Compound & Symmetry & System & Method & Average DOS within approximately ±0.2 eV of the Fermi level [states/eV per atom] \\
\hline
ZrNiSi$_{2}$ & Cmcm & (001) face, 5.7 Å film & DFT (PBEsol) & 0.660 \\